DFT results

Crystal  Symmetry  Theory  Remark  Result
Sr$_{3}$InRhO$_{6}$  R-3c  r2SCAN  -  mean Sr Bader volume 16.0 Å3; mean In Bader volume 13.3 Å3; mean Rh Bader volume 11.4 Å3; mean O Bader volume 13.4 Å3
CaPd$_{2}$Ga  R-3m  r2SCAN  -  electronic density of states at the Fermi level N(E$_{F}$) 0.44 per eV per atom
La3Au7Si4  C2/m  r2SCAN  -  width of the photon-energy range with hyperbolic dispersion 0.00 eV; average imaginary part of the interband relative permittivity (800–2500 nm) 33
MgPt$_{2}$Cu  I4/mmm  r2SCAN  -  ratio of absorption cross-section to particle volume for a small sphere suspended in water at wavelengths of 400 to 700 nm 19 μm²/μm³; ratio of absorption cross-section to particle volume for a small sphere suspended in water at wavelengths of 700 to 1350 nm 4.8 μm²/μm³
LaCu$_{3}$Au$_{2}$  P6/mmm  r2SCAN  -  La 5d contribution to N(E$_{F}$) in states per eV per La atom 0.96; La 4f contribution to N(E$_{F}$) in states per eV per La atom 0.099; Cu 3d contribution to N(E$_{F}$) in states per eV per Cu atom 0.15; Au 5d contribution to N(E$_{F}$) in states per eV per Au atom 0.081
MgPd$_{3}$P  P2$_{1}$/c  r2SCAN  -  cell volume per atom 15.7 A^3/atom
Mg3Ga12Sn  P4/mmm  r2SCAN  -  real part of the dielectric function at 633 nm -51; absorptive part ε$_{2}$ of the complex permittivity for 633 nm light 22
Na2LiMnF6  P21/c  r²SCAN+U  -  depth of the other spin channel's band edge below the valence band maximum 2.43 eV; onset of opposite-spin states above the bottom of the conduction band 2.05 eV
Na2PrHoS4  P2/m  r2SCAN  4f levels left out  convex hull distance ΔE$_{hull}$ 11 meV atom⁻¹; mass density 4.21 g/cm^3
BaMo$_{2}$O$_{5}$(SeO$_{3}$)$_{2}$  Cmc2$_{1}$  r2SCAN  -  effective electron mass in the a direction 1.9 m₀; electron effective mass along c 5.8 m₀; electron effective mass along b 7.3 m₀
Na$_{2}$PuS$_{3}$  C2/m  r2SCAN  -  average Na Bader charge 0.87 e; average Pu Bader charge 1.98 e; average S Bader charge -1.24 e
K$_{3}$VCl$_{6}$  P2$_{1}$/c  r²SCAN+U+rVV10  -  average K Bader charge 0.86 e; average V Bader charge 1.81 e; average Cl Bader charge -0.73 e
perovskite SrPuO$_{3}$  -  r2SCAN  -  local magnetic moment on Pu 3.58 μB
Sr$_{2}$Pt$_{3}$Zn  P6$_{3}$/mmc  r2SCAN  -  real part of the dielectric function at 633 nm -0.19; absorptive part ε$_{2}$ of the complex permittivity for 633 nm light 18
PdIrTeO$_{6}$  P-31c  r2SCAN  -  ħω_p 1.30 eV; r.m.s. Fermi speed 1.56 ×10⁵ m/s; ρ$_{0λ}$ product 49.1 ×10⁻¹⁶ Ω m²; ω$_{p}$,min 1.27 eV; maximum plasma energy ħω_p 1.32 eV; ρλ along the most favorable axis 46.9 ×10⁻¹⁶ Ω m²
ZrNi$_{2}$Pt  I-4m2  r2SCAN  -  4d-projected electron count per Zr site in the occupied bands 3.2; band center ε_4d − E$_{F}$ of occupied Zr states -2.96 eV; 3d-projected electron count per Ni site in the occupied bands 8.9; band center ε_3d − E$_{F}$ of occupied Ni states -1.55 eV; 5d-projected electron count per Pt site in the occupied bands 8.9; band center ε_5d − E$_{F}$ of occupied Pt states -3.76 eV